Computed values

Task: estimate the transition-state theory on rev-vdW-DF2//r2SCAN+rVV10 result for the reaction Mo(PhEt)2 → Mo(PhEt)* + PhEt (Mo(PhEt)2 = bis(ethylbenzene)molybdenum) at a full inhibitor layer of acetic acid (bound by AcOH + NH2* → C2H3O2* + NH3; 4.3 per nm²), less one molecule per cell, on a-Si3N4 surface bearing 4.3 NH2 groups and 4.3 NH groups per nm² (1.16 nm² supercell, gas pressure 10 Pa) (remark: not checked against measurements; from a constrained structure, not a true saddle; its edge-sharing tetrahedra may be unusually reactive; one patch of a glass that a learned potential made; other bonds change too; the slab has a lower form; the true top may be higher; with estimated vibrations).
Answer: log10 of the net rate per site in s⁻¹, ignoring competing reactions (150 °C) -17.5, log10 of the net rate per site in s⁻¹, ignoring competing reactions (250 °C) -14.8 and log10 of the net rate per site in s⁻¹, ignoring competing reactions (350 °C) -13.0

Q: What does HSE06 on r2SCAN+rVV10 geometries give for a vacancy of oxygen at the 180-degree domain wall on (100) in polar orthorhombic (Pca21) HfO2 (wall without tetragonal-mode reversal or polar-layer shift, one q = 0 defect per 51 Å² of wall, located at (0.25, 0.75, 0.25) in the non-polar parent cell, 3-fold O site) (remark: not checked against measurements)?
A: The size of its energy difference between the two domains is 0.001 eV.